{"compound": "URh₂B₂C", "space_group": "I4/mmm, no. 139", "method": "r²SCAN", "ε″ (interband, 0.5 eV)": 34, "ε″ (interband, 0.75 eV)": 37, "ε″ (interband, 1 eV)": 37, "ε″ (interband, 1.25 eV)": 34, "ε″ (interband, 1.5 eV)": 28, "ε″ (interband, 2 eV)": 25}
{"compound": "K2InBiO", "space_group": "P21/m", "method": "r2SCAN + spin-orbit coupling", "SOC-induced valence-band spin splitting [meV]": 0.00, "linear-in-k valence-band spin-splitting parameter [eV Å]": 0.00, "conduction band spin-splitting energy [meV]": 0.00, "spin-splitting parameter α of the conduction band [eV Å]": 0.00}
{"compound": "TiTaAuC", "space_group": "R3m, no. 160", "method": "r²SCAN", "average net Bader charge per Ti atom [e]": 1.54, "average net Bader charge per Ta atom [e]": 1.59, "average net Bader charge per Au atom [e]": -1.06, "average net Bader charge per C atom [e]": -2.07}
{"compound": "Cr₂Rh₈Pt", "space_group": "C2/m, no. 12", "method": "r²SCAN", "resistivity–mean free path product along the worst axis [×10⁻¹⁶ Ω m²]": 12.3}
{"compound": "Mo₁₅S₁₉", "space_group": "P6₃/m, no. 176", "method": "HSE06", "computed band gap Eg [eV]": 0.0}
{"compound": "K₂BaV₃F₁₂", "space_group": "C2/m, no. 12", "method": "r2SCAN+U", "volume [Å^3/atom]": 16}
{"compound": "Zr6MoPd", "space_group": "I4/mmm", "method": "r²SCAN", "density of states at the Fermi level [per eV per atom]": 1.12}
{"compound": "Nb₃VB₇", "space_group": "Cmcm, no. 63", "method": "r²SCAN", "ε″ (interband, 0.5 eV)": 130, "ε″ (interband, 0.75 eV)": 78, "ε″ (interband, 1 eV)": 57, "ε″ (interband, 1.25 eV)": 40, "ε″ (interband, 1.5 eV)": 28, "ε″ (interband, 2 eV)": 22}
{"compound": "Mg₃In₃Ga₂", "space_group": "C2/m, no. 12", "method": "r²SCAN", "R at λ = 450 nm [%]": 86, "R at λ = 550 nm [%]": 86, "R at λ = 633 nm [%]": 88, "R at λ = 650 nm [%]": 88}
{"compound": "MgZr₃", "space_group": "I4/mmm, no. 139", "method": "r²SCAN", "ε″ (interband, 0.5 eV)": 86, "ε″ (interband, 0.75 eV)": 67, "ε″ (interband, 1 eV)": 56, "ε″ (interband, 1.25 eV)": 44, "ε″ (interband, 1.5 eV)": 32, "ε″ (interband, 2 eV)": 21}
{"compound": "Rb₂UBr₂Cl₄", "space_group": "C2/m, no. 12", "method": "r2SCAN+U shifted to the HSE06 gap", "long-wavelength refractive index": 1.70, "electronic part of the relative permittivity (εel)": 2.88, "index of refraction at 589 nm": 1.73, "Δn (long-wavelength limit)": 0.027, "birefringence Δn at 589 nm": 0.032, "Abbe's number": 33}
{"compound": "Rb2CuCl4", "space_group": "P4/mmm", "method": "r2SCAN+rVV10", "m* of holes parallel to the (001) plane [m_0]": 7.8}
{"compound": "ZrFe₂Zn₂₀", "space_group": "Fd3̄m, no. 227", "method": "r²SCAN", "Zr 4d electron count per atom (filled states)": 4.1, "occupied Zr 4d band center relative to the Fermi level [eV]": -1.74, "Fe 3d electron count per atom (filled states)": 7.2, "occupied Fe 3d band center relative to the Fermi level [eV]": -1.98, "Zn 3d electron count per atom (filled states)": 10, "occupied Zn 3d band center relative to the Fermi level [eV]": -7.61}
{"compound": "Cr₂AsN", "space_group": "Pmmn, no. 59", "method": "r²SCAN", "principal component of the electric field gradient at the chromium site [×10²¹ V/m²]": -1.76, "ηQ(Cr)": 0.96, "Cr NQCC (absolute value) [MHz]": 6.39, "highest pure quadrupole resonance frequency of chromium [MHz]": 3.66, "principal component of the electric field gradient at the arsenic site [×10²¹ V/m²]": -4.10, "ηQ(As)": 0.53}
{"compound": "MgRhAl4", "space_group": "Pmma", "method": "r²SCAN", "Rh 4d electron count per atom (filled states)": 8.6, "occupied Rh 4d band center relative to the Fermi level [eV]": -3.49, "Al 3p electron count per atom (filled states)": 2.3, "occupied Al 3p band center relative to the Fermi level [eV]": -3.63}
{"compound": "K2CdGeSe4", "space_group": "I-4", "method": "r2SCAN+rVV10", "electron density-of-states effective mass [m_0]": 0.31, "electron effective density of states (Nc) at 300 K [per cm³]": 4.3e+18, "E_CB2 − E_CB1 [eV]": 1.92, "mh* [m_0]": 0.85, "valence band DOS mass [m_0]": 0.87, "NV (300 K) [per cm³]": 2e+19}
{"compound": "AuMo6Se6", "space_group": "C2/m", "method": "r2SCAN+rVV10", "average atomic basin volume of gold from Bader analysis [Å3]": 23.1, "average atomic basin volume of molybdenum from Bader analysis [Å3]": 14.5, "average atomic basin volume of selenium from Bader analysis [Å3]": 28.6}
{"compound": "TiMo2S4", "space_group": "C2/m", "method": "r²SCAN", "Ti 3d electron count per atom (filled states)": 2.9, "occupied Ti 3d band center relative to the Fermi level [eV]": -2.39, "Mo 4d electron count per atom (filled states)": 5.2, "occupied Mo 4d band center relative to the Fermi level [eV]": -3.65, "S 3p electron count per atom (filled states)": 4.5, "occupied S 3p band center relative to the Fermi level [eV]": -4.97}
{"compound": "Hf₄InAlC₂", "space_group": "P6̄m2, no. 187", "method": "r²SCAN", "avg. Im ε_inter for λ from 800 to 2500 nm": 19}
{"compound": "RbKCdPb", "space_group": "Ama2, no. 40", "method": "r²SCAN", "energy separation between the two highest valence bands [eV]": 0.37}
{"compound": "Rb₂NaAsO₄", "space_group": "P2₁/m, no. 11", "method": "r²SCAN", "electron effective mass [m_0]": 0.44}
{"compound": "BaAc₂BeS₅", "space_group": "I4/mcm, no. 140", "method": "r²SCAN", "average atomic basin volume of barium from Bader analysis [Å3]": 26.7, "average atomic basin volume of beryllium from Bader analysis [Å3]": 2.0, "average atomic basin volume of actinium from Bader analysis [Å3]": 23.4, "average atomic basin volume of sulfur from Bader analysis [Å3]": 29.3}
{"compound": "TlMnSbI6", "space_group": "P312", "method": "r2SCAN+U+rVV10", "m* of holes parallel to the (001) plane [m_0]": 2.3, "hole effective mass along [001] [m_0]": 3.3}
{"compound": "Ba7LaRh3", "space_group": "R3m", "method": "r2SCAN+rVV10", "principal component of the electric field gradient at the lanthanum site [×10²¹ V/m²]": 2.92, "ηQ(La)": 0.03, "La NQCC (absolute value) [MHz]": 14.5, "highest pure quadrupole resonance frequency of lanthanum [MHz]": 3.11, "principal component of the electric field gradient at the rhodium site [×10²¹ V/m²]": 4.60, "ηQ(Rh)": 0.11}